Calculated properties

formula; space group; theory; remark; highest optical phonon frequency at Γ [cm^-1]
tetragonal calcium copper iron oxide (Ca₃Cu₂FeO₆); P4/mmm; PET-OMat-S (machine-learned potential); without LO-TO splitting; 600